DFT results

thallium zirconium bromide (Tl2ZrBr6) (R-3), nanosheet, 1L nanosheet by r2SCAN+rVV10 -> VBM depth below vacuum 7.01 eV
strontium lead sulfide (Sr4PbS5) (I4/mmm), (100) surface plane, thickness t = 4.2 Å by HSE06 -> VBM depth below vacuum 5.08 eV